Computed values

Crystal & Symmetry & System & Functional & Result \\
\hline
IrAl3 & P63/mmc & - & rSCAN & density of states within about 0.4 eV of the Fermi energy 0.196 states/eV per atom \\
MgLaSc2Pd4 & R-3m & Ti substituting for Sc, 1 in 8 & optB88-vdW & density of states within about 0.4 eV of the Fermi energy 0.677 states/eV per atom \\
Nb2Mn3Al & P63/mmc & - & PBEsol & density of states within about 0.4 eV of the Fermi energy 1.185 states/eV per atom; spin polarization P close to the Fermi level 37.96 %; modulus of rigidity (Hill average) 60.56 GPa; E$_{VRH}$ 166.4 GPa; C11 290.6 GPa; C12 224.3 GPa \\
δ-AuSn & - & Sn-site Pd (PdSn), 25% Pd & HSE06 & density of states within about 0.4 eV of the Fermi energy 0.377 states/eV per atom \\
SrCd2Ge2 & I4/mmm & Sb substituting for Ge, 1 in 10 & r²SCAN-L & density of states within about 0.4 eV of the Fermi energy 0.363 states/eV per atom \\
Sc3InO & Pm-3m & - & PBEsol & density of states within about 0.4 eV of the Fermi energy 0.678 states/eV per atom \\
Fe$_{3}$Ni$_{2}$Pt & Pmma, No. 51 & - & BEEF-vdW & density of states within about 0.4 eV of the Fermi energy 0.728 states/eV per atom; spin polarization P close to the Fermi level -44.19 %; maximum atom-resolved spin moment 2.775 μ_B \\
CCo$_{2}$Sc & P6$_{2}$22, No. 180 & - & HSE06 & density of states within about 0.4 eV of the Fermi energy 0.465 states/eV per atom \\
TaCo6Al & P-6m2 & neutral Ta-on-Co antisite (site 2 of 2), 24-atom cell & r2SCAN & density of states within about 0.4 eV of the Fermi energy 0.756 states/eV per atom; spin polarization P close to the Fermi level -43.67 %; net magnetic moment of the simulation cell (spin only) 16.78 μ_B; maximum atom-resolved spin moment 1.545 μ_B \\
niobium gallium carbide MAX phase & P6$_{3}$/mmc, No. 194 & - & optB88-vdW & density of states within about 0.4 eV of the Fermi energy 0.417 states/eV per atom \\
Ir$_{3}$Rh & C2/m, No. 12 & - & HSE06 & density of states within about 0.4 eV of the Fermi energy 0.797 states/eV per atom \\
AlInNSb & P3m1, No. 156 & - & r2SCAN & density of states within about 0.4 eV of the Fermi energy 0.188 states/eV per atom \\
FeNi$_{5}$W$_{2}$ & I4/mmm, No. 139 & - & PBEsol & density of states within about 0.4 eV of the Fermi energy 1.147 states/eV per atom; modulus of rigidity (Hill average) 94.24 GPa; E$_{VRH}$ 254.0 GPa; Poisson's ratio (Hill) 0.347; isotropic aggregate V$_{P}$ 5.587 km s⁻¹; v$_{t}$ (polycrystal) 2.701 km s⁻¹ \\
Ba2CaCu2ZnO6 & P4/mmm & neutral O vacancy (5-fold site), 48-atom cell & PBEsol & density of states within about 0.4 eV of the Fermi energy 0.134 states/eV per atom \\
AgZnBi & C2/m & - & PBEsol & density of states within about 0.4 eV of the Fermi energy 0.260 states/eV per atom \\
Sc3Ir2Cu & P4/mmm & neutral Sc vacancy (8-fold site), 24-atom cell & SOGGA & density of states within about 0.4 eV of the Fermi energy 0.509 states/eV per atom \\
Nb$_{2}$PdS$_{6}$ & C2/m, No. 12 & S-site N (NS) (site 1 of 3), 1 in 18 & r²SCAN+D3(BJ) & density of states within about 0.4 eV of the Fermi energy 0.202 states/eV per atom \\
As$_{3}$Sn$_{3}$Y$_{10}$ & P$\bar{6}$2m, No. 189 & - & OFR2 & density of states within about 0.4 eV of the Fermi energy 0.706 states/eV per atom \\
Co$_{4}$IrRu$_{2}$Ti & C2/m, No. 12 & - & r2SCAN & density of states within about 0.4 eV of the Fermi energy 1.175 states/eV per atom \\
CrMn$_{4}$W & F$\bar{4}$3m, No. 216 & neutral Cr on the W site (CrW), 24-atom cell & r2SCAN & density of states within about 0.4 eV of the Fermi energy 1.312 states/eV per atom \\
Au$_{2}$Ge$_{2}$La & P4/nmm, No. 129 & - & PBEsol & density of states within about 0.4 eV of the Fermi energy 0.350 states/eV per atom \\
CuGa$_{2}$Ta & P4/mmm, No. 123 & Ga-site Hg (HgGa), 1 in 16 & vdW-DF-cx & density of states within about 0.4 eV of the Fermi energy 0.247 states/eV per atom \\
InPd & Pm$\bar{3}$m, No. 221 & In-site Lu (LuIn), 1 in 16 & r²SCAN+SOC & density of states within about 0.4 eV of the Fermi energy 0.329 states/eV per atom \\
Bi$_{2}$O$_{2}$Te (bismuth oxytelluride) & I4/mmm, No. 139 & Bi-site Ta (TaBi), 1 in 10 & r2SCAN & density of states within about 0.4 eV of the Fermi energy 0.222 states/eV per atom \\